Simulation summary

Calculations on Sb4Se3Te3 (Cm) with HSE06+D3 yield a lattice constant a of 20.26 Å, a lattice constant b of 4.128 Å, a lattice constant c of 7.157 Å, a density of 6.186 g/cm³, a mean distance to the nearest neighbour of 2.889 Å and a β of the conventional cell of 96.86 °.
With HSE06, we obtain for YNiAgZn (R3m) a volume of 18.5 Å³ per atom.
With MACE-MPA-0 (machine-learned potential), we obtain for InB2AsSb2 (P3m1) (remark: without LO-TO splitting) a highest zone-center phonon frequency of 491 cm⁻¹.
With PBEsol, we obtain for KBa2BiO (P4/mmm) a bulk modulus of 38 GPa.
With PBEsol, we obtain for Ag2ZnAsS4 (I-42m) a formation energy of -0.19 eV per atom.
Calculations on CoAl4 (R-3m) with r²SCAN+rVV10 yield a density of states within about 0.2 eV of the Fermi level of 0.416 states/eV per atom, a spin polarisation near the Fermi level of -23.77 % and a largest spin moment on one atom of 1.049 μB.
Calculations on Sr2PdAl2Ga (P-6m2) with PET-OMat-S (machine-learned potential) yield a formation energy of -0.48 eV per atom.
Calculations on ordered Zr0.5Ti0.5F2 (Pm) with HSE06+D3 yield a volume of 12.8 Å³ per atom.
With HSE06, we obtain for RhCuAg4 (Pmmm) a lowest optical phonon at the zone centre (negative if imaginary) of 47.20 cm⁻¹.
Calculations on AsF4 (P1) with HSE06+D3(BJ) yield a volume of 15.3 Å³ per atom.
With PBEsol, we obtain for Si4C3Ge (I-42m) (+0.8% uniaxial strain along [001]) an energy relative to the unstrained cell of 0.529 meV/atom and a uniaxial stress, positive in tension of 1.761 GPa.
Calculations on high-temperature hexagonal BaAl2O4 with HSE06 yield a lattice constant a of 5.208 Å, a lattice constant c of 8.885 Å, a density of 4.062 g/cm³ and a mean distance to the nearest neighbour of 1.909 Å. In the lab, it shows a = 5.224, c = 8.795 Å. In the lab, BaAl2O4 (P63) shows a density of 3.99 g/cm³.
With PBEsol, we obtain for BaSr2Hf3O9 (P4/mmm) (remark: doubtful) a hole mass (harmonic mean over directions) of 1.325 m_e.
With PBEsol, we obtain for TaNbW2BC (P1) a longitudinal speed of sound in a polycrystal of 5.846 km/s, a transverse speed of sound in a polycrystal of 3.307 km/s and an elastic Debye temperature of 463.1 K.
With r²SCAN, we obtain for TaPd (P4/mmm) a formation energy of -0.28 eV per atom.
Calculations on Sr2LaSi6 (P6/mmm) with HSE06 (remark: doubtful: it includes the strain energy of another functional's geometry) yield a formation energy of -0.39 eV per atom.
Calculations on Cs2FeGeTe4 (I-42m) with PBEsol yield a formation energy of -0.42 eV per atom.
Calculations on SrCaMgAs2 (Cmc2_1) with mBEEF yield a volume of 27.0 Å³ per atom.
Calculations on CuPd2Sn (Fm-3m) with PBEsol (remark: without LO-TO splitting) yield a highest zone-center phonon frequency of 183 cm⁻¹.
Calculations on PdNiTe4 (P2/m) (+6.75% shear strain between [001] and [010]) with HSE06+D3(BJ) yield a lowest optical phonon at the zone centre (negative if imaginary) of 79.45 cm⁻¹.
With SCAN+rVV10, we obtain for Rb2SeCl4IBr (I4mm) (-1.2% biaxial strain in the (110) plane) a calculated smallest direct gap of 2.144 eV.
Calculations on Ag2ZnGeSe4 (I-42m) with PET-OMat-S (machine-learned potential) (remark: without LO-TO splitting) yield a highest zone-center phonon frequency of 252 cm⁻¹.
With HSE06, we obtain for ZrRuSn (P-62m) (on the lattice of ZrRuAl) a density of states within about 0.2 eV of the Fermi level of 0.402 states/eV per atom, a spin polarisation near the Fermi level of 14.66 % and a largest spin moment on one atom of 0.407 μB.
Calculations on Bi2O2S (Pnnm) (at 8 GPa) with PET-OMAD-S+D3(BJ) (machine-learned potential) yield a volume of 15.7 Å³ per atom.